SiH₃Cl* dissociation to SiH₂Cl* and H* on the Ni/Si-terminated NiSi(111) surface at a preadsorbed Cl coverage of 6.9 nm⁻², 1.16 nm² cell
functional: rev-vdW-DF2
remark: this method missed its lab check on clean surfaces' barriers; any barrier to entering the layer is left out
saddle-point energy with respect to the gaseous reactant: 0.25 eV